Calculated properties

formula	functional	N-H distance in the transition state (breaking bond) [Å]	magnitude of the transition state's imaginary frequency (rigid slab) [cm-1]	net Bader charge on the adsorbate in the transition state [e]	zero-point correction to the forward barrier [eV]
the reaction CHNH* → HCN* + H* on N-terminated ε-TaN(10-11)	rev-vdW-DF2	1.34	1560	-1.08	-0.16
the reaction CNH* → CN* + H* on Mo/N-terminated β-Mo2N(001)	rev-vdW-DF2	1.50	1130	-1.20	-0.16